Computed values

DFT-HSE06 gives a Fe interstitial (Fe_i) in diamond (carbon) (q = -2) (remark: from a small supercell, whose images affect the defect strongly) a distance from Fe to C (the 7th nearest C) of 1.85 Å and a stretching force constant between Fe and C (the 7th nearest C) of 18.1 eV/Å².